First-principles data

compound; space group; method; result
BaCuAuGe2; #119; DFT (r2SCAN); "Im ε_inter at ħω = 3 eV 13; Im ε_inter at ħω = 5 eV 7.0"
SrPd3Sb2; #12; DFT (r2SCAN); density of states at the Fermi level 0.45 per eV per atom
K2H2Se; #15; DFT (r2SCAN); "E_above_hull 0.0 meV atom⁻¹; cohesive energy per atom 2.56 eV atom⁻¹; theoretical density 2.32 g/cc"
YGaF6; #225; DFT (r2SCAN); "dE_g/dP 62.0 meV/GPa; theoretical band gap volume deformation potential -6.05 eV; theoretical a_V (lowest direct gap) -6.05 eV; K 97.6 GPa"
CaYCuTeSe2; Cmcm; r²SCAN+rVV10 shifted to the HSE06 gap; "long-wavelength refractive index 2.69; clamped-ion dielectric permittivity ε(∞) 7.25; index of refraction n for 589 nm light 2.97; long-wavelength refractive-index anisotropy 0.070; birefringence value (Δn) at λ = 589 nm 0.083; direct optical absorption onset E_onset at 1 μm⁻¹ 2.32 eV"
Ni2CuIn; Pmmn; DFT (r2SCAN); "Im ε_inter at ħω = 0.5 eV 31; Im ε_inter at ħω = 0.75 eV 29; Im ε_inter at ħω = 1 eV 23; Im ε_inter at ħω = 1.25 eV 20; Im ε_inter at ħω = 1.5 eV 19; Im ε_inter at ħω = 2 eV 16"
Mg2Ti4CN; P-3m1; DFT (r2SCAN); "ratio of absorption cross-section to particle volume for a small sphere suspended in water at wavelengths of 400 to 700 nm 18 μm²/μm³; ratio of absorption cross-section to particle volume for a small sphere suspended in water at wavelengths of 700 to 1350 nm 6.4 μm²/μm³"
Ca2AgScTe4; #10; r²SCAN+rVV10; "electron density-of-states effective mass 1.1 m₀; effective density of states in the conduction band at room temperature 3e+19 cm^-3; energy of the next conduction band above the lowest one 0.85 eV; hole mass 0.47 m₀; m_h* (DOS) 0.65 m₀; N_V (300 K) 1.3e+19 cm^-3"
La2CoRhGe4; #38; DFT (r2SCAN); "Co–Ge nearest-neighbor distance 2.32 Å; Rh–Ge nearest-neighbor distance 2.43 Å; La–Ge nearest-neighbor distance 3.17 Å"
NbMnCo4; #216; DFT (r2SCAN); bulk elastic modulus 187 GPa
Hf5Ru4Zn; #123; DFT (r2SCAN); "reflectivity at 450 nm 48 %; reflectivity at 550 nm 52 %; reflectivity at 633 nm 55 %; reflectivity at 650 nm 55 %"
BaPdPtO6; #149; DFT (r2SCAN); "barium 5p occupation number per atom 5.9; centroid of the occupied Ba 5p PDOS (E_VBM = 0) -10.79 eV; palladium 4d occupation number per atom 7.7; centroid of the occupied Pd 4d PDOS (E_VBM = 0) -4.10 eV; platinum 5d occupation number per atom 7.2; centroid of the occupied Pt 5d PDOS (E_VBM = 0) -4.82 eV"
NdAg2Ge2; #139; DFT (r2SCAN); atomic volume 20 Å3/atom
Mg4MnPd5; P4/mmm; DFT (r2SCAN); "shear modulus μ 50.5 GPa; tensile modulus 131 GPa; Poisson ratio (ν) 0.30; theoretical density 7.32 g/cc; K 110 GPa; universal anisotropy factor A_U 1.1"
PdAu2Zn3; #123; DFT (r2SCAN); "position of the reflectivity dip 480 nm; reflectance at the dip 47 %"
Sb3Br2F16; C2/c; r²SCAN+rVV10; "average Bader charge of Sb 3.38 e; average Bader charge of Br 0.47 e; average Bader charge of F -0.69 e"